Calculated properties

compound & space group & case & method & result \\
\hline
T′-phase neodymium cuprate(103) surface & - & a half-occupied layer of O termination above O and Nd & DFT (r2SCAN) & outer atoms move out from slab middle (O) -0.43 Å \\
FeIr3 & Pm-3m & (111) surface, ending in FeIr3 over FeIr3 & DFT (r2SCAN) & outer atoms move out from slab middle (Ir) -0.05 Å; outer atoms move out from slab middle (Fe) -0.07 Å \\
PtBa4(100) surface & #10 & Ba termination above Ba and Pt & r2SCAN+rVV10 & outer atoms move out from slab middle (Ba) -0.08 Å \\
Bi2PdSe4O12(10-1) surface & #14 & a half-occupied layer of Se2O4 termination above O, Bi, O, SeO, PdO2, SeO, O, Bi, O, Se2O4 and O & DFT (r2SCAN) & outer atoms move out from slab middle (Se) 0.02 Å \\
Al2CaGe2O8(10-11) surface & #147 & O termination above Al & DFT (r2SCAN) & outer atoms move out from slab middle (O) -0.16 Å \\
BaPt4As6 & C2/c & (110) surface, ending in half a plane of Pt over Pt & DFT (r2SCAN) & outer atoms move out from slab middle (Pt) -0.39 Å \\
Pd7Se2(10-4) surface & #14 & Se termination above 2 Pd & DFT (r2SCAN) & outer atoms move out from slab middle (Se) 0.45 Å \\
TaBa2O4(001) surface & #139 & BaO termination above TaO2 & DFT (r2SCAN) & outer atoms move out from slab middle (Ba) 0.05 Å; outer atoms move out from slab middle (O) -0.06 Å \\
Hg2Y(10-10) surface & #191 & Hg termination above Y & DFT (r2SCAN) & outer atoms move out from slab middle (Hg) 0.90 Å \\
InPd6V(101) surface & #123 & a half-occupied layer of PdIn termination above Pd & DFT (r2SCAN) & outer atoms move out from slab middle (In) -0.11 Å; outer atoms move out from slab middle (Pd) -0.17 Å \\
stibnite (antimony trisulfide) & - & (201) facet, S termination above 2 Sb & r2SCAN+rVV10 & outer atoms move out from slab middle (S) -0.12 Å \\
InHg(10-11) surface & #166 & a half-occupied layer of In termination above Hg & DFT (r2SCAN) & outer atoms move out from slab middle (In) -0.33 Å \\
Sc4Pt3Zn & R-3m & (10-11) surface, ending in half a plane of Zn over Sc & DFT (r2SCAN) & outer atoms move out from slab middle (Zn) -0.04 Å \\
TlCuHfSe3 & Cmcm & (041) surface, ending in half a plane of HfSe2 over Se & DFT (r2SCAN) & outer atoms move out from slab middle (Hf) -0.34 Å \\
UCuCsSe3(100) surface & #63 & UCuCsSe3 termination above UCuCsSe3 & r2SCAN+rVV10 & outer atoms move out from slab middle (Cu) -0.61 Å; outer atoms move out from slab middle (Cs) 0.21 Å; outer atoms move out from slab middle (U) -0.25 Å \\
Al2AuSr(001) surface & #63 & Al termination above SrAu & DFT (r2SCAN) & outer atoms move out from slab middle (Al) -0.17 Å \\